DFT results

ωB97M-V//r²SCAN+rVV10 run on amorphous SiO2 with 4.1×10¹⁴ OH/cm², reaction O-H* + InMe3 → O-InMe2* + CH4 (InMe3 = trimethylindium) at a full inhibitor layer of (dimethylamino)trimethylsilane (bound by SiMe3(NMe2) + H* → SiC3H9* + C2H7N; 2.8 per nm²), less one molecule per cell,, 1.45 nm² surface unit cell (remark: not checked against measurements; one patch of a glass that a learned potential made; the slab has a lower form) finished: energy of the transition state with respect to the separated reactants = 0.07 eV, activation barrier relative to the adsorbed state = 0.81 eV, E_TS(inhibited) − E_TS(uninhibited), each at its best site = 0.48 eV, reaction energy from the separated reactants to the adsorbed products = -1.76 eV, reaction energy including product desorption, relative to the separated reactants = -1.55 eV
r²SCAN+rVV10 run on W (110), bare, reaction Hf(MeCp)2Me(OMe) → C14H19HfO* + H* (by C-H scission; Hf(MeCp)2Me(OMe) = methoxo(methyl)bis(methylcyclopentadienyl)hafnium) at a full inhibitor layer of trimethoxy(propyl)silane (bound by Si(nPr)(OMe)3 → SiC5H13O2* + CH2O* + ½ H2; 2.0 per nm²), 1.48 nm² surface unit cell (remark: not checked against measurements; the reference layer relaxed to a lower form) finished: energy of the transition state with respect to the separated reactants = 0.89 eV, activation barrier relative to the adsorbed state = 2.00 eV, E_TS(inhibited) − E_TS(uninhibited), each at its best site = 3.83 eV
HSE06-D3(BJ)//r²SCAN+rVV10 run on amorphous Si3N4 film surface with NH2 and NH site densities of 4.3 and 4.3 nm⁻², respectively, reaction WF6 → WF5* + F* (opening one of the surface's Si-N bonds), 1.16 nm² surface unit cell (remark: r2SCAN+rVV10 missed its lab check on barriers; a higher saddle may lie on the way; an unconfirmed saddle; its edge-sharing tetrahedra may be unusually reactive; one patch of a glass that a learned potential made; the slab has a lower form) finished: energy of the transition state with respect to the separated reactants = -0.49 eV
rev-vdW-DF2//r²SCAN+rVV10 run on Cu (111), bare, reaction Ru(tmm)(CO)3 → Ru(tmm)(CO)2* + CO* (Ru(tmm)(CO)3 = tricarbonyl(trimethylenemethane)ruthenium) at a full inhibitor layer of 2,2,6,6-tetramethyl-3,5-heptanedione (enol) (bound by Hthd → C11H19O2* + ½ H2; 1.3 per nm²), less one molecule per cell,, 1.48 nm² surface unit cell (remark: not checked against measurements; an unconfirmed saddle; the inhibitors move aside, over an unknown barrier) finished: energy of the transition state with respect to the separated reactants = -0.21 eV, activation barrier relative to the adsorbed state = 0.47 eV, E_TS(inhibited) − E_TS(uninhibited), each at its best site = -0.14 eV
rev-vdW-DF2//r²SCAN+rVV10 run on bare Ru(0001), reaction Hf(MeCp)2Me(OMe) → C14H19HfO* + H* (by C-H scission; Hf(MeCp)2Me(OMe) = methoxo(methyl)bis(methylcyclopentadienyl)hafnium) at a full inhibitor layer of ethanol (bound by EtOH → C2H5O* + ½ H2; 5.7 per nm²), less one molecule per cell,, 1.57 nm² cell (remark: not checked against measurements; an unconfirmed saddle; the inhibitors move aside, over an unknown barrier) finished: energy of the transition state with respect to the separated reactants = 0.41 eV, activation barrier relative to the adsorbed state = 0.97 eV, E_TS(inhibited) − E_TS(uninhibited), each at its best site = 2.13 eV
optB88-vdW//r²SCAN+rVV10 run on bare TiN(100) surface, reaction [C4H9N]H* + Ru(EtCp)2 → [C4H9N]Ru(EtCp)* + EtCpH (Ru(EtCp)2 = bis(ethylcyclopentadienyl)ruthenium) at a full inhibitor layer of butylamine (bound by BuNH2 → C4H10N* + ½ H2; 5.6 per nm²), 1.78 nm² surface unit cell (remark: not checked against measurements; a structure isn't fully relaxed; from a constrained structure, not a true saddle) finished: energy of the transition state with respect to the separated reactants = 6.88 eV
HSE06-D3(BJ)//r²SCAN+rVV10 run on amorphous Al2O3 with 7.2×10¹⁴ OH/cm², reaction CoCp(CO)2 → Co(C5H5)(CO)* + CO (CoCp(CO)2 = dicarbonyl(cyclopentadienyl)cobalt), 1.11 nm² surface unit cell (remark: r2SCAN+rVV10 missed its lab check on barriers; its electronic state is in doubt; one patch of a glass that a learned potential made; the slab has a lower form) finished: energy of the transition state with respect to the separated reactants = 0.45 eV
HSE06-D3(BJ)//r²SCAN+rVV10 run on amorphous HfO2 with 6.7×10¹⁴ OH/cm², reaction O-H* + Hf(MeCp)2Me(OMe) → O-Hf(MeCp)2(OMe)* + CH4 (Hf(MeCp)2Me(OMe) = methoxo(methyl)bis(methylcyclopentadienyl)hafnium) at a full inhibitor layer of bis(dimethylamino)dimethylsilane (bound by SiMe2(NMe2)2 + H* → SiC4H12N* + C2H7N; 1.7 per nm²), less one molecule per cell,, 1.19 nm² surface unit cell (remark: not checked against measurements; a spectator ligand has slipped on or left its metal; one patch of a glass that a learned potential made) finished: energy of the transition state with respect to the separated reactants = 0.07 eV, activation barrier relative to the adsorbed state = 1.73 eV, E_TS(inhibited) − E_TS(uninhibited), each at its best site = 0.73 eV, reaction energy from the separated reactants to the adsorbed products = -2.28 eV, reaction energy including product desorption, relative to the separated reactants = -2.03 eV